Calculated properties

1. tetragonal BaGe₂Te₄ (space group I4/m, No. 87): r2SCAN+rVV10 states at the Fermi level 0.26 per eV per atom
2. TmPtGa (space group Pnma): DFT-r2SCAN states at the Fermi level 0.45 per eV per atom
3. monoclinic Au₃Pd₄Mn₂ (space group C2/m, No. 12): DFT-r2SCAN states at the Fermi level 0.26 per eV per atom
4. orthorhombic IrZr₃ (space group Cmcm, No. 63): DFT-r2SCAN states at the Fermi level 1.11 per eV per atom
5. tetragonal Cu₂EuKTe₄ (space group P4mm, No. 99): r2SCAN+rVV10 states at the Fermi level 0.48 per eV per atom
6. rhombohedral IrNi₃La₂ (space group R3̄m, No. 166): DFT-r2SCAN states at the Fermi level 0.71 per eV per atom
7. cubic SnFe₄Hf (space group F4̄3m, No. 216): DFT-r2SCAN states at the Fermi level 1.14 per eV per atom
8. orthorhombic La₅As₄S (space group Immm, No. 71): r2SCAN+rVV10 states at the Fermi level 0.24 per eV per atom
9. monoclinic La₆Sb₂As₃Se (space group C2/m, No. 12): r2SCAN+rVV10 states at the Fermi level 0.22 per eV per atom
10. tetragonal ScLaSb (space group I4/mmm, No. 139): r2SCAN+rVV10 states at the Fermi level 0.70 per eV per atom
11. hexagonal In₃Ag₂PtY₃ (space group P6̄2m, No. 189): DFT-r2SCAN states at the Fermi level 0.52 per eV per atom
12. Ni3Te2Se4 (space group C2/m): DFT-r2SCAN states at the Fermi level 0.35 per eV per atom
13. tetragonal In₄ScSr₃ (space group P4/mmm, No. 123): DFT-r2SCAN states at the Fermi level 0.56 per eV per atom
14. orthorhombic AuNb₆Ta₅ (space group Immm, No. 71): DFT-r2SCAN states at the Fermi level 0.90 per eV per atom
15. tetragonal Ru₂Ti₃Hf (space group P4/mmm, No. 123): DFT-r2SCAN states at the Fermi level 0.65 per eV per atom
16. Pt4GaSb (space group P4/mmm): DFT-r2SCAN states at the Fermi level 0.29 per eV per atom
17. triclinic Al₁₁Re₄ (space group P1̄, No. 2): DFT-r2SCAN states at the Fermi level 0.28 per eV per atom
18. tetragonal Bi₂AgCa (space group P4/mmm, No. 123): r2SCAN+rVV10 states at the Fermi level 0.39 per eV per atom
19. Ca2Au3In6 (space group P-62m): DFT-r2SCAN states at the Fermi level 0.31 per eV per atom
20. Ni3Cr2Ti(PO4)6 (space group R3): r2SCAN+U states at the Fermi level 0.24 per eV per atom
21. hexagonal ZnTi₄SbN₂ (space group P6̄m2, No. 187): DFT-r2SCAN states at the Fermi level 0.67 per eV per atom
22. monoclinic In₂Ba₃Sb₄ (space group C2/m, No. 12): r2SCAN+rVV10 states at the Fermi level 0.11 per eV per atom
23. tetragonal Al₃Ga₄AuBa₂ (space group P4̄m2, No. 115): DFT-r2SCAN states at the Fermi level 0.34 per eV per atom
24. monoclinic Al₅Y₄Si₂ (space group P2/m, No. 10): DFT-r2SCAN states at the Fermi level 0.46 per eV per atom